Calculated properties

Q: What does LDA give for PbHgSeTe (space group No. 186) (+1.6% equibiaxial strain in (0001))?
A: The calculated direct band gap is 0.533 eV.

Q: What does PBEsol give for Ruddlesden–Popper Li2La2Ti3O10 (at a pressure of 4 GPa)?
A: The mean atomic volume is 11.0 Å^3/atom.

Task: estimate the HSE06 result for PrBi2O4I (space group No. 123).
Answer: largest single-site spin moment (m_max) 1.859 μB

Task: estimate the r²SCAN result for CuRuRhNiAl4 (space group No. 25).
Answer: a 2.991 Å, b 4.140 Å, lattice constant c 8.285 Å, mass density 7.028 g/cm3, average nearest-neighbour interatomic distance 2.530 Å and minimum distance from Cu to its nearest neighbors 2.554 Å